## silicon vacancy (V_Si) in the vicinity of the Si(001)-HfO2 interface, 4.6 Å into the Si from interface 2, the lower (001) face of Si against HfO2, at a site bonded to 4 Si
TASK results
remark: one site in one model; shallow levels aren't counted; a nearby site is lower; a lower state of another sort isn't counted; the defect moves or rebonds away from this site
thermodynamically stable charge state with the Fermi level at the Si valence band maximum: 0.00 e
charge state of lowest formation energy at the Si conduction band minimum: -2 e

## model 3 of an N-containing O vacancy near the interface of SiO2 on Si(001), 1.8 Å into the amorphous SiO2 from interface 1
r2SCAN meta-GGA results
remark: one site in one model; shallow levels aren't counted; includes a wider rearrangement of the stack; the defect moves or rebonds away from this site; its depth differs with its charge
thermodynamically stable charge state with the Fermi level at the Si valence band maximum: 1 e
charge state of lowest formation energy at the Si conduction band minimum: 0.00 e

## Si2N2O on (001) silicon, Si dangling bond (backed by three Si, a centre of the Pb family) with N in place of the Si near the interface, 0.9 Å into the Si from interface 1
HISS results
remark: one site in one model; shallow levels aren't counted; the defect moves or rebonds away from this site
thermodynamically stable charge state with the Fermi level at the Si valence band maximum: 2 e
charge state of lowest formation energy at the Si conduction band minimum: -1 e

## Si dangling bond (backed by two N and one O) with added O near the interface of Si4O5N2 on Si(001), 4.1 Å into the amorphous Si4O5N2 from interface 1
HISS results
remark: one site in one model; shallow levels aren't counted; a lower structure may be missing; the passivant also bonds to other atoms; its rebonding leaves an atom further out short of a bond
thermodynamically stable charge state with the Fermi level at the Si valence band maximum: 1 e
charge state of lowest formation energy at the Si conduction band minimum: -1 e

## O vacancy near an interface of the HfO2/SiO2/Si(001) stack, 0.1 Å into the amorphous SiO2 from interface 3, the second interface of SiO2 with HfO2, at a site bonded to 3 Hf
r2SCAN meta-GGA results
remark: one site in one model; shallow levels aren't counted
thermodynamically stable charge state with the Fermi level at the Si valence band maximum: 1 e
charge state of lowest formation energy at the Si conduction band minimum: 0.00 e

## an O vacancy near the interface of Hf0.5Zr0.5O2/SiO2 on Si(001), 0.1 Å into the amorphous Hf0.5Zr0.5O2 from interface 2, the first interface of SiO2 with Hf0.5Zr0.5O2
HSE06 hybrid DFT results
remark: one site in one model; shallow levels aren't counted; the defect moves or rebonds away from this site; includes a wider rearrangement of the stack; a lower state of another sort isn't counted; a lower structure may be missing
thermodynamically stable charge state with the Fermi level at the Si valence band maximum: 2 e
charge state of lowest formation energy at the Si conduction band minimum: 0.00 e

## interstitial H near the interface of Al2O3 on Si(001), 0.1 Å into the Si from interface 1, the upper (001) face of Si against Al2O3, bonded to 1 O at charge +1, bonded to 1 Si at charge -1
r2SCAN meta-GGA results
remark: one site in one model; shallow levels aren't counted
thermodynamically stable charge state with the Fermi level at the Si valence band maximum: 1 e
charge state of lowest formation energy at the Si conduction band minimum: -1 e

## V_N near the Si3N4/Si(111) interface, 3.2 Å into the amorphous Si3N4 from interface 1, at a site bonded to 3 Si
HSE06 hybrid DFT results
remark: one site in one model; shallow levels aren't counted
thermodynamically stable charge state with the Fermi level at the Si valence band maximum: 1 e
charge state of lowest formation energy at the Si conduction band minimum: -1 e